Computed values

crystal, space group, functional, remark, result
tetraindium triselenide (In4Se3), Pnnm, r2SCAN+rVV10, no self-trapped carrier was found, electron self-trapping energy 0.00 eV; self-trapping energy of an electron on a metal or metalloid 0.00 eV
AlSb2Te2Br4, P-1, r2SCAN+rVV10, -, density 4.66 g/cm³; energy above competing phases 1 meV/atom; cohesive energy 2.97 eV/atom